Formula & Space group & System & Method & Calculated direct band gap [eV] \\
\hline
rhombohedral Li$_{2}$TaSbO$_{6}$ & No. 146 & under biaxial strain of +2.4% in the (11-20) plane, other dimensions fixed & RPBE & 3.194 \\